Calculated properties

InP (space group F-43m), recoiling P atom, bonded to 4 In, 144-atom cell at 0 K, kicked along [0.17 -1 0.01], 48° from pointing at a bonded neighbour, on a line that passes 1.7 Å from the In atom 4.6 Å ahead, one trajectory after a recoil of 15.7 eV by r2SCAN molecular dynamics -> E_pot(t = 435.08 fs) − E_pot(perfect crystal) 10.26 eV, E_pot(t = 653.93 fs) − E_pot(perfect crystal) 10.09 eV, E_pot(t = 977.42 fs) − E_pot(perfect crystal) 8.73 eV